MnCo₃Ge₂ [P3̄m1] by r2SCAN => total magnetic moment per atom 1.03 μ_B/atom
Cs3Sm2AcSe6 [C2/m] by r2SCAN+rVV10 => mean atomic volume 34.9 Å^3/atom
YSc₃C₂Te₂ [P3m1] by r2SCAN => Sc–C nearest-neighbor distance 2.42 Å, Y–C nearest-neighbor distance 2.49 Å, Sc–Te nearest-neighbor distance 2.94 Å
HfGeSe [P4/nmm] by r2SCAN => unscreened free-carrier plasma energy ħω_p 2.74 eV, minimum principal-axis bare plasma energy ħω_p,min 1.10 eV, lowest bulk plasmon energy 20.33 eV, total solar absorptance of an opaque surface 53 %, fraction of daylight transmitted by a 10-nm-thick film 33 %, bandwidth of hyperbolic dispersion 0.43 eV
Na₂Tb₂ZrSe₆ [C2/m] by HSE06 (remark: 4f levels left out) => calculated direct gap E_g^dir 2.55 eV
CaRh₂Si [P6₃/mmc] by r2SCAN => imaginary dielectric function ε_2 (interband only) at 0.5 eV 77, imaginary dielectric function ε_2 (interband only) at 0.75 eV 39, imaginary dielectric function ε_2 (interband only) at 1 eV 31, imaginary dielectric function ε_2 (interband only) at 1.25 eV 34, imaginary dielectric function ε_2 (interband only) at 1.5 eV 27, imaginary dielectric function ε_2 (interband only) at 2 eV 18
Y11Ta5O28 [Pm] by r2SCAN => C46 -0.7 GPa
CaIr₄B₄ [P4₂/nmc] by r2SCAN => σ_abs/V for a small spherical nanoparticle in water at λ = 400–700 nm 13 μm²/μm³, σ_abs/V for a small spherical nanoparticle in water at λ = 700–1350 nm 5.2 μm²/μm³
AgPdPtO₄ [Imma] by HSE06 => calculated direct gap E_g^dir 1.86 eV
Ti₆PtZn [Pm3̄] by r2SCAN => size of the spin moment per titanium atom with spin-orbit interaction included 0.35 μB
Cu₂CdMnS₄ [I4̄2m] by r2SCAN => σ_abs/V for a small spherical nanoparticle in water at λ = 400–700 nm 7.1 μm²/μm³, σ_abs/V for a small spherical nanoparticle in water at λ = 700–1350 nm 26 μm²/μm³
Cr2RhTe4 [Fdd2] by r2SCAN => Bader partial charge averaged over Cr sites 0.96 e, Bader partial charge averaged over Rh sites -0.11 e, Bader partial charge averaged over Te sites -0.45 e